DFT (PBEsol) predicts that the (110) surface of YbH2 (Pnma) (8.9 Å film) (remark: 4f levels left out) has an ionization energy of 4.83 eV.
PBE+D3(BJ) predicts that a 2D sheet of V2TaAsS6 (Cm, No. 8) (1L) has a calculated smallest direct gap of 0.296 eV.
PET-OMat-S (machine-learned potential) predicts that a sheet of W2Se3Te (C2/m) (1 layer) (remark: doubtful: it includes the strain energy of another functional's geometry) has a formation energy of -0.42 eV/atom.
DFT (PBE) predicts that the (1 1 1) body-centered cubic elemental potassium surface (21.4 Å thin film) has a mean distance to the nearest neighbour of 4.468 Å, a distance between the film's outermost nuclei of 19.37 Å and a shortest distance between two atoms of 4.451 Å.
DFT (PBE) predicts that the (1 0 0) WRuO4 surface (Cmmm, No. 65) (13.6 Å thin film) has a mean distance to the nearest neighbour of 1.920 Å, a distance between the film's outermost nuclei of 13.46 Å and a shortest distance between two atoms of 1.786 Å.
DFT (PBEsol) predicts that B12Ge2C (Cm, No. 8) has a mean distance from C to its 4 nearest neighbours of 1.848 Å and a mean distance from Ge to its 4 nearest neighbours of 2.123 Å.
DFT (PBEsol) gives the (1 0 0) HfSnO4 surface (Cmmm, No. 65) (13.4 Å thin film) a calculated smallest direct gap of 1.706 eV.
mBJ predicts that a barium atom occupying an yttrium lattice site (site 2 of 2) in Y2ScInN4 (Cm, No. 8) (25% Ba substitution) has a net spin moment of the cell of 1 μB and a largest spin moment on one atom of 0.438 μB.
MACE-MPA-0 (machine-learned potential) predicts that Fe3Ni2 (R-3m, No. 166) has a lowest optical phonon at the zone centre (negative if imaginary) of 159.7 cm⁻¹.
PBE+D3(BJ) gives NbWO4 (P-6m2, No. 187) a lattice constant a of 2.892 Å and a lattice constant c of 9.855 Å.
WC predicts that delta-tungsten mononitride (remark: doubtful: it includes the strain energy of another functional's geometry) has a formation energy of -0.26 eV/atom. Experiment gives it a formation enthalpy of -24.5 kJ/mol (δ, WC-type, 298 K).
DFT (LDA) gives the neutral zinc vacancy (site 2 of 3) in MgZn5Se6 (Pmm2, No. 25) (supercell size: 24 atoms, reference: pure elements) (remark: doubtful: it includes the strain energy of another functional's geometry) a formation energy of 3.57 eV.
DFT (PBEsol) gives Au4PbSiP2Sb2 (Amm2) a formation energy of 0.17 eV/atom.
DFT (PBEsol) predicts that a cadmium atom occupying an aluminum lattice site (next to 1 As and 3 P) in Al3P2As (C222, No. 21) (on 1 of 12 sublattice sites) has a lattice constant a of 5.533 Å, a lattice constant b of 16.88 Å, a lattice constant c of 5.541 Å, a mean distance from the doped site to its 4 nearest neighbours of 2.543 Å and a change in volume per atom of 1.445 %.
DFT (r2SCAN) predicts that the neutral platinum vacancy in orthorhombic platinum monosilicide (32-atom simulation cell, Pt-rich chemical potentials) (remark: doubtful: it includes the strain energy of another functional's geometry) has a formation energy of 1.72 eV.
DFT (PBEsol) predicts that the (11-20) Nb2CN surface (R-3m, No. 166) (9.5 Å thin film) (remark: doubtful: it includes the strain energy of another functional's geometry) has a surface energy of 2.85 J/m2.